Computed values

r2SCAN+U+rVV10 gives HfV3OF17 [Pc] a net magnetic moment of 0.00 μB per atom.

Experiment gives CaO (Fm-3m) a Young's modulus of 181 GPa (polycrystal, 273 K). Experiment gives CaO (lime, Fm-3m) a shear modulus of 81.2 GPa (298 K). r2SCAN predicts that CaO [P63/mmc] has a shear modulus of 69 GPa and a Young's modulus of 173 GPa.

r2SCAN gives MoCoIr2 [Cmcm] a net magnetic moment of 0.00 μB per atom.

r2SCAN+rVV10 gives 1T'-tungsten ditelluride [P21/m] a volume of 26.5 Å³ per atom.

r2SCANh gives KCu15Zn8Si8Te16S16 [P1] (no spin) a volume of 22.3 Å³ per atom.

r2SCAN+rVV10 gives Ni6P2S [P-62m] a formation energy of -0.34 eV per atom.

r2SCAN, from the Fermi surface gives YCuAl [P-62m] a mean plasma frequency of 3.83 eV.

r2SCAN+rVV10 gives CsSc25Hf5Se32S16 [P2/m] a volume of 26.1 Å³ per atom.

r2SCAN gives Mn8Pt7Si [I4/mmm] a volume of 14.5 Å³ per atom.

r2SCAN gives LaFe2Ge2 [I4/mmm] a bulk modulus of 98 GPa.

HSE06 predicts that Mg6Se5S [C2/m] has a calculated band gap of 2.78 eV.

r2SCAN predicts that Zr4Nb4Si8Sb4Se3S [P4mm] has a bulk modulus of 119 GPa.

derived from HSE06, and from the study of self-trapping (r2SCAN, with the carrier's self-interaction removed), with any spin-orbit correction gives potassium pyrovanadate [P212121] a calculated band gap, with any spin-orbit shift, less the depth of the self-trapped electron's level of 3.45 eV.

PBEsol predicts that BaAl4 [I4/mmm] has a net magnetic moment of 0.00 μB per atom.

r2SCAN+rVV10 predicts that Pd3Pb3Bi4 [Fmmm] has a net magnetic moment of 0.00 μB per atom.

GW (G0W0 from r2SCAN) predicts that sinoite (disilicon dinitride oxide) (start: r²SCAN) has a calculated band gap of 7.63 eV.

r2SCAN predicts that Tl2RuO6 [P42/mnm] has a bulk modulus of 127 GPa.

r2SCAN predicts that CaNd2Os3Si9 [I4mm] has a density of 7.17 g/cm³, an energy above competing phases of 51 meV/atom and a states at Fermi level of 0.31 per eV per atom.

Experiment gives SrSc2O4 (Pnma) a density of 4.59 g/cm³. r2SCAN gives strontium scandate [Cmcm] a density of 4.56 g/cm³, an energy above competing phases of 32 meV/atom and a cohesive energy of 6.65 eV/atom.

r2SCAN gives Zr4NbN5 [I4/mmm] a bulk modulus of 271 GPa.

r2SCAN predicts that Ta13O33 [C2] has a formation energy of -3.03 eV per atom.

r2SCAN+U+rVV10 gives CsNi2GeO3(AsO4) [R-3] a formation energy of -1.64 eV per atom.

r2SCAN gives PtSbAs [Pnma] a shear modulus of 47 GPa and a Young's modulus of 122 GPa.

r2SCAN gives K3Ir9In3Sn8 [R32] a formation energy of -0.21 eV per atom.

PBE0 predicts that Y3Be2P4N11 [P4bm] has a calculated band gap of 4.17 eV.

r2SCAN predicts that Hf16AgC12S8 [R3m] has a shear modulus of 36 GPa and a Young's modulus of 95 GPa.

r2SCAN predicts that the point defect V_Zn⁰ in zinc germanium phosphide [P-4m2] (Zn-rich) has a formation energy of 2.82 eV.

r2SCAN gives the titanium diantimonide(211) surface [I4/mcm] a surface energy of 0.95 J/m².

r2SCAN gives CdGaON [P-3m1] an electronic permittivity by r2SCAN of 7.67.

HSE06 predicts that HgAu2O(CO3) [P1] has a calculated least direct gap of 2.54 eV.

As measured, TlInSe2 (tetragonal, I4/mcm) has a density of 7.18 g/cm³ (single crystal, 293 K). r2SCAN gives thallium indium diselenide [R-3m] a density of 7.27 g/cm³, an energy above competing phases of 25 meV/atom and a cohesive energy of 3.04 eV/atom.

HSE06 predicts that Na3NbSe4 [P-421c] has a calculated least direct gap of 2.03 eV.